formula, symmetry, system, method, result
niobium antimonide (Nb₃Sb), "Pm3̄n, No. 223", (211) facet, r2SCAN, electron work function 3.80 eV
LiCuZrTe3, Pnma, (100) surface, r2SCAN, surface energy γ 0.13 J m-2